formula	space group	case	theory	average nearest-neighbor outward relaxation at the defect site [Å]	max. displacement of host atoms [Å]
plutonium tungsten carbide PuWC<sub>2</sub>	Pnma, No. 62	neutral vacant Pu site, 32-atom cell	GGA-PBEsol	0.051	0.075